{"compound": "a-HfO2/a-SiO2 stack", "system": "O vacancy with added H (charge -1; 1.5 Å into the amorphous HfO2 from the interface; nearest its centre are H at 0.0 Å, Hf at 2.0 Å and Hf at 2.1 Å) in a stack", "method": "PBEsol on HSE06 geometries", "remark": "atoms' shifts narrowly missed their lab check; one small model of the interface", "Hf 4f ΔBE due to the defect (initial state, single atom, r = 3.5 Å from the defect centre) [eV]": -0.26, "defect-induced initial-state O 1s binding-energy shift for one atom 3.8 Å from the defect center (lower-valued of 2 site types at that distance) [eV]": -0.63, "defect-induced O 1s core-level binding energy shift (initial-state approximation, single atom at 3.8 Å from the defect centre, higher-valued of 2 groups there) [eV]": -0.15, "O 1s ΔBE due to the defect (initial state, single atom, r = 3.9 Å from the defect centre) [eV]": -0.18}